## 4H-SiC(000-1), with one H on each top C atom, after replacing 1.0 H per nm² by Cl, 0.98 nm² cell
r2SCAN+rVV10 results
remark: on the hexagonally stacked one of this polytype's two terraces
pre-modification mean Bader charge of surface C that becomes bonded to 1 added Cl: -2.19 e
mean Bader charge of surface C bonded to 1 added Cl, after modification: -1.93 e
average backbond length to Si before the modification for surface C bound to 1 of the added Cl (intact backbonds only): 1.873 Å
post-modification average C–Si back-bond distance (unbroken bonds) at surface C sites with 1 added Cl: 1.888 Å

## Ge-H bond breaking of Ge(SiH3)3-H, modeling SiGe, by water with the help of H3PO4 in aqueous medium, 3 further explicit waters, etchant at 1 mol/L, direct path with no adduct
ωB97M-V/C-PCM//B3LYP-D4 results
remark: this method missed its lab check; ωB97M-V's barriers for Ge and SiGe are far above those from measured etch rates
ΔG‡(25 °C, largest rise from reactants or any earlier minimum): 152.9 kJ mol⁻¹
log10 of the reaction rate per bond in 1/s from the Eyring equation at 25 °C with 1 M etchant: -14.0